[PBEsol] SrBi2Sc2O7 [R32] (remark: without LO-TO splitting): highest Γ-point phonon frequency = 775 cm-1
[r2SCAN] monoclinic Sr2Cd4AlInSi2 [#5], 0.5 GPa (remark: without LO-TO splitting): highest Γ-point phonon frequency = 315 cm-1
[rVV10] trigonal SnPbGe2Te6 [#149], biaxially strained by -1% in the (0001) plane (remark: without LO-TO splitting): highest Γ-point phonon frequency = 244 cm-1
[PBEsol] trigonal NaHf2N3 [#164], biaxially strained by -0.5% in the (0001) plane (remark: without LO-TO splitting): highest Γ-point phonon frequency = 640 cm-1
[PET-OMat-S (machine-learned potential)] trigonal BGa2As2Sb [#156] (remark: without LO-TO splitting): highest Γ-point phonon frequency = 584 cm-1
[PBEsol] tetragonal Al2Te5 [#87] (remark: without LO-TO splitting): highest Γ-point phonon frequency = 335 cm-1
[HSE06] tetragonal Zr4Au3In [#123] (remark: without LO-TO splitting): highest Γ-point phonon frequency = 210 cm-1
[PBEsol] monoclinic Ba2LaNbO6 [#12] (remark: without LO-TO splitting): highest Γ-point phonon frequency = 752 cm-1